Simulation summary

crystal; space group; system; theory; remark; result
CsKMoOF5; Imm2, No. 44; (010) biaxial strain, ε = +2%; BEEF-vdW; -; highest spin moment of any atom 0.871 Bohr magnetons
RuW3Ni2Cu2Al8; Fmmm, No. 69; -; HSE06; -; calculated band-gap energy 0.0 eV
Cu2CoAl2; I4/mmm; -; GGA-PBEsol; -; magnetization M 0.2 μB per atom
BeMnS2; I-42d, No. 122; at 4.5 GPa; WC; doubtful; electron effective mass m* 2.53 m_e
HfZrVS6; Cm, No. 8; antiferromagnetic order between adjacent (001) planes; LDA; -; "density of states within about 0.4 eV of the Fermi energy 0.482 states/eV per atom; highest spin moment of any atom 0.947 Bohr magnetons"
FeCo3Ni3; P6_3/m, No. 176; -; rVV10; doubtful: it includes the strain energy of another functional's geometry; formation energy per atom 0.0 eV atom⁻¹
NaAgI6; P-1, No. 2; (001) plane strained biaxially by +1.5%, remaining dimensions unchanged; HSE06; -; "average distance from each atom to its closest neighbor 2.767 Å; minimum first-shell distance around I 2.689 Å; maximum first-shell bond length around iodine 2.720 Å"
LaLuBi2; P4/mmm, No. 123; -; r²SCAN; -; formation energy per atom -1.1 eV atom⁻¹